According to DFT-HSE06, Cd3AsI2Br (Pm) has a computed direct band gap of 1.86 eV and a computed Eg^SOC of 1.79 eV. At the DFT-HSE06 level, KScTe2 (R-3m) shows a computed direct band gap of 2.24 eV and a computed Eg^SOC of 1.24 eV. At the DFT-HSE06 level, β-arsenic(III) telluride (R-3m) shows a computed direct band gap of 0.41 eV. In experiments on As2Te3 (monoclinic, C2/m), the band gap is 1.0 eV (0 K). At the r2SCANh level, CuKO12U2V2 (P21/c) shows a computed direct band gap of 2.44 eV and a density of 4.45 g/cm3. According to DFT-HSE06, AlAsS3 (Cmc21) has a computed direct band gap of 2.49 eV and a computed Eg^SOC of 2.14 eV. At the HSEsol level, CuGaS4SrZn (P31) shows a computed direct band gap of 2.90 eV, a density of 4.14 g/cm3 and a formation energy ΔEcp relative to the most competing phases of 34 meV per atom. According to r2SCAN+D4, Ga6Te8Th (P-3m1) has a computed direct band gap of 1.01 eV. According to DFT-HSE06, CrO8SiTe (C2221) has a computed direct band gap of 3.63 eV and a computed Eg^SOC of 3.51 eV. According to DFT-HSE06, B6O12SnTl2 (R-3) has a computed direct band gap of 5.99 eV and a computed Eg^SOC of 5.66 eV. According to DFT-HSE06, F7KMgZr (Cmcm) has a computed direct band gap of 8.38 eV. According to HSEsol, AcB3C3 (Pm-3n) has a computed direct band gap of 2.85 eV, a computed Eg^SOC of 1.68 eV, a density of 8.12 g/cm3 and a formation energy ΔEcp relative to the most competing phases of 277 meV per atom. At the DFT-HSE06 level, ordered GeTe0.5Se0.5 (Pmc21) shows a computed direct band gap of 1.20 eV and a computed Eg^SOC of 0.98 eV.